compound  system  functional  remark  result
MeSH adsorbed on bare monoclinic HfO2(-111)  coverage 0.76 per nm², intact  ωB97M-V//r2SCAN+rVV10  not checked against measurements; at best metastable, as a reacted form is lower in r2SCAN+rVV10  adsorption energy (negative if bound) -1.09 eV
CH2F2 adsorbed on Rh(100)  -  rev-vdW-DF2  this method missed its lab check  adsorption energy (negative if bound) -0.22 eV; formation energy (against HF(g), CH4(g) and H2(g)) 1.48 eV
CH3 adsorbed on the Ru(0001) surface precovered with 5.9 × 10^14 Cl atoms/cm²  1.02 nm² cell  RPBE//rev-vdW-DF2  the same calculation in rev-vdW-DF2 missed its lab check on clean surfaces  adsorption energy (negative if bound) -1.47 eV; change in adsorption energy from the clean surface (positive if weaker) 0.32 eV
Ta(NMe2)5 adsorbed on α-cristobalite SiO2(101) with 4.9 F per nm²  coverage 0.61 per nm², intact  rev-vdW-DF2//r2SCAN+rVV10  not checked against measurements  adsorption energy (negative if bound) -0.54 eV
Ru(acac)2(CO)2 adsorbed on Al-terminated RuAl(100) precovered with 1.9 acac per nm²  1.61 nm² cell, acac: acetylacetonate  r2SCAN+rVV10//rev-vdW-DF2  the same calculation in rev-vdW-DF2 missed its lab check on clean surfaces; an adsorbed state may be short-lived  adsorption energy (negative if bound) -3.80 eV
Si2H6 on N(CH3)2-precovered (4.0 nm⁻²) Si-terminated tetragonal WSi2(112)  1.24 nm² cell  rev-vdW-DF2  this method missed its lab check on clean surfaces  adsorption energy (negative if bound) -0.34 eV; change in adsorption energy from the clean surface (positive if weaker) 0.05 eV
Si2Cl6 adsorbate on the CoSi(100) slab with mixed Co–Si termination and a pre-existing adlayer of 3.4 PF3 units per nm²  1.17 nm² cell  RPBE//rev-vdW-DF2  the same calculation in rev-vdW-DF2 missed its lab check on clean surfaces  adsorption energy (negative if bound) 1.14 eV
HCOOH adsorbed on Mo(110) precovered with 1.1 PhMe per nm²  1.75 nm² cell  RPBE//rev-vdW-DF2  the same calculation in rev-vdW-DF2 missed its lab check on clean surfaces  adsorption energy (negative if bound) -0.62 eV
W(NtBu)2(NMe2)2 adsorbed on bare rutile TiO2(110)  coverage 0.65 per nm², intact  r2SCAN+rVV10  not checked against measurements; partly dissociated, with a bond stretched by over 18%; depends on the slab's thickness; at best metastable, as a reacted form is lower in r2SCAN+rVV10  adsorption energy (negative if bound) -1.92 eV
N2O on the (111) surface of iridium precovered with 2.9 PF3 species per nm²  1.03 nm² cell  rev-vdW-DF2  this method missed its lab check on clean surfaces  adsorption energy (negative if bound) -0.64 eV; change in adsorption energy from the clean surface (positive if weaker) -0.07 eV
TaCl5 on an isolated monolayer of WSe2  coverage 0.66 per nm², intact  HSE06-D3//r2SCAN+rVV10  not checked against measurements  adsorption energy (negative if bound) -0.93 eV
EtOH adsorbed on β-Si3N4(0001) with 6.0 Si-H and 6.0 NH per nm²  coverage 0.67 per nm², intact  rev-vdW-DF2//r2SCAN+rVV10  not checked against measurements  adsorption energy (negative if bound) -0.49 eV
CO(ads) on NiSi2(111) with Si termination and a precoverage of 15.6 Si/nm²  1.15 nm² cell  RPBE//rev-vdW-DF2  the same calculation in rev-vdW-DF2 missed its lab check on clean surfaces  adsorption energy (negative if bound) 0.10 eV
Hf(NMe2)4 adsorbed on GaN(10-10), with one OH on each top Ga and one H on each top N  coverage 1.01 per nm², intact  r2SCAN+rVV10  not checked against measurements; at best metastable, as a reacted form is lower in r2SCAN+rVV10  adsorption energy (negative if bound) -1.51 eV
OH adsorbed on hydroxylated monoclinic ZrO2(-111), with 2.3 terminal OH, 2.3 bridging OH and 2.3 H2O per nm²  coverage 0.75 per nm², intact  rev-vdW-DF2//r2SCAN+rVV10  not checked against measurements  adsorption energy (negative if bound) -1.46 eV
SiMe3(NHSiMe3) adsorbed on Si(110), with one H on each top Si atom  coverage 0.80 per nm², intact  ωB97M-V//r2SCAN+rVV10  not checked against measurements  adsorption energy (negative if bound) -0.54 eV
SiH4 on Ru/Si-terminated CsCl-type RuSi(110) precovered with 14.4 Si atoms per square nanometre  0.97 nm² cell  optB88-vdW//rev-vdW-DF2  the same calculation in rev-vdW-DF2 missed its lab check on clean surfaces  adsorption energy (negative if bound) -0.27 eV
Ni(CH2CHCH2)2 adsorbed on Al-terminated Ni2Al3(10-11)  -  r2SCAN+rVV10//rev-vdW-DF2  the same calculation in rev-vdW-DF2 missed its lab check; some starts fell apart, so it may be short-lived  adsorption energy (negative if bound) -3.45 eV; formation energy (against Ni(s), CH4(g) and H2(g)) 4.62 eV
hexafluoroacetylacetone (enol) adsorbed on a free monolayer of WS2  coverage 0.72 per nm², intact  HSE06-D3//r2SCAN+rVV10  not checked against measurements  adsorption energy (negative if bound) -0.67 eV
O3 on Pt(111) bearing a (2×2) quarter layer of O at fcc sites  coverage 0.94 per nm², intact  rev-vdW-DF2  not checked against measurements; at best metastable, as a reacted form is lower in r2SCAN+rVV10; a bond of the surface opens  adsorption energy (negative if bound) -1.36 eV
SiH3Cl adsorbate on Si-terminated CoSi2(111) bearing 9.9 Cl atoms nm⁻²  1.12 nm² cell  RPBE//rev-vdW-DF2  the same calculation in rev-vdW-DF2 missed its lab check on clean surfaces; the surface itself rearranges; the layer has a lower arrangement that the search missed; may include a further rebuilding of the surface  adsorption energy (negative if bound) 0.13 eV; change in adsorption energy from the clean surface (positive if weaker) -0.01 eV
AlCl3 on Al/Sc-terminated Al3Sc(111) with 2.5 Me-amd nm⁻² preadsorbed  2.03 nm² cell, Me-amd: N,N'-dimethylacetamidinate  RPBE//rev-vdW-DF2  the same calculation in rev-vdW-DF2 missed its lab check on clean surfaces; the layer rearranges into a higher form than its reference, and a lower one may exist  adsorption energy (negative if bound) 0.28 eV
MoO2Br2 adsorbate on Si-terminated Mo3Si(110) bearing 14.8 H atoms nm⁻²  1.35 nm² cell  rev-vdW-DF2  this method missed its lab check on clean surfaces; the layer rearranges into a higher form than its reference, and a lower one may exist  adsorption energy (negative if bound) -3.03 eV
HBr adsorbed on graphite(0001)  coverage 0.77 per nm², intact  rev-vdW-DF2//r2SCAN+rVV10  not checked against measurements  adsorption energy (negative if bound) -0.18 eV